{"formula": "reaction of CoH* with H* forming Co* and H₂* on Co(0001)", "xc": "harmonic transition-state theory on rev-vdW-DF2", "remark": "this method missed its lab check on barriers; the saddle is only one stage's, and another may be higher; DFT didn't follow the whole path", "log10(kf/s⁻¹) at 300 °C, per site at unit coverages": 5.5, "log10(kf/s⁻¹) at 400 °C, per site at unit coverages": 6.8}